Computed values

* H2 adsorbed on Rh(100): rev-vdW-DF2 (remark: this method missed its lab check on binding energies; some starts fell apart, so it may be short-lived) free energy of adsorption with harmonic vibrational contributions at 200 °C and 10 Pa 0.61 eV, free energy of adsorption with harmonic vibrational contributions at 300 °C and 10 Pa 0.74 eV, free energy of adsorption with harmonic vibrational contributions at 400 °C and 10 Pa 0.87 eV
* Al(MeCp) adsorbed on Al-terminated D023-ZrAl3(110): optB88-vdW//rev-vdW-DF2 (remark: the same calculation in rev-vdW-DF2 missed its lab check on binding energies) free energy of adsorption with harmonic vibrational contributions at 200 °C and 10 Pa -0.51 eV, free energy of adsorption with harmonic vibrational contributions at 300 °C and 10 Pa -0.25 eV, free energy of adsorption with harmonic vibrational contributions at 400 °C and 10 Pa 0.01 eV